Simulation summary

DFT (PBEsol) predicts that RbCsClI (P4mm, no. 99) has an elastic constant C33 of 13.08 GPa, an elastic constant C44 of 2.48 GPa, a polycrystalline Poisson's ratio ν (Hill average) of 0.298, a longitudinal sound speed in the polycrystalline material of 2.209 km/s, a transverse sound velocity v_t of the polycrystalline aggregate of 1.184 km/s and a Debye temperature from elastic wave velocities of 109.2 K.